Calculations on MnHg2Br6 [P-31m] with PBEsol+DMFT at 600 K, paramagnetic yield a largest single-axis instantaneous local moment from dynamical mean-field theory of 4.87 μB, a maximum single-axis long-lived local moment of the paramagnetic phase from DMFT of 4.9 μB and a paramagnetic bandgap E_g calculated with DMFT of 2.0 eV.